[r2SCAN-L] InGaSe2 [R-3m] (remark: doubtful: it includes the strain energy of another functional's geometry): energy relative to the ordered P4/mmm structure = -30.48 meV per atom
[HSEsol] B2 GaRu [#221], +0.75% biaxial strain in the (001) plane: calculated E_gap = 0.00 eV
[PBEsol+SOC] cubic ZrSi3 (zirconium silicide) [#221]: density of electronic states g(E) within roughly 0.4 eV on either side of the Fermi level = 0.501 states/eV per atom
[DFT-PBEsol] trigonal Sr3Mg2Ag2Bi4 intermetallic [#164]: lowest zone-center optical phonon frequency (negative if imaginary) = 11.54 cm-1
[DFT-PBEsol] tetragonal MgZrN2 (magnesium zirconium nitride) [#141]: calculated minimum direct band gap = 0.489 eV
[GW (G0W0@r2SCAN)] RbCuF6 [R-3], on the lattice of RbAuF6: calculated E_gap = 4.27 eV
[DFT-r2SCAN] cubic TiAg2Al intermetallic [#225]: formation energy per atom = -0.07 eV per atom
[TPSS] B2 CoTi [#221]: calculated E_gap = 0.00 eV; vs experiment: band gap 0 eV (a metal, no gap)
[r2SCAN0] cubic LiNbRuSi (lithium niobium ruthenium silicide) [#216]: calculated minimum direct band gap = 2.833 eV
[r2SCAN+rVV10] Co2C [Pbcn], on the lattice of Co2N: density of electronic states g(E) within roughly 0.4 eV on either side of the Fermi level = 1.105 states/eV per atom
[DFT-HSE06] monoclinic FeSbTe [#14]: length of lattice vector a = 6.431 Å, cell parameter along the b axis = 6.346 Å, c-axis length = 6.453 Å, crystallographic density Dx = 8.499 g/cm3, mean NN distance = 2.506 Å, lattice parameter β (conventional cell) = 115.1 deg; vs experiment: density 7.97 g/cm³ (arsenopyrite type, 298 K, X-ray density)
[SevenNet-l3i5 (machine-learned potential)] tetragonal NiRu2GeSi2 [#123]: atomic volume = 12.8 Å³ per atom
[MACE-MPA-0 (machine-learned potential)] rhombohedral MoCoSi4 (molybdenum cobalt silicide) [#166]: formation energy per atom = -0.25 eV per atom
[PET-OMat-S (machine-learned potential)] orthorhombic Si2CSn [#25]: lowest zone-center optical phonon frequency (negative if imaginary) = -350.1 cm-1
[MVS] orthorhombic OsRhPtNi intermetallic [#47]: density of electronic states g(E) within roughly 0.2 eV on either side of the Fermi level = 1.420 states/eV per atom, mean Fermi speed = 3.218 10⁵ m/s
[DFT-r2SCAN] KCr2F7 [Cmmm] (remark: not the ground state): crystallographic density Dx = 3.577 g/cm3, mean NN distance = 1.997 Å, length of lattice vector a = 6.157 Å, cell parameter along the b axis = 10.91 Å, c-axis length = 3.814 Å, average distance from the Cr site to its 7 nearest neighbors = 2.011 Å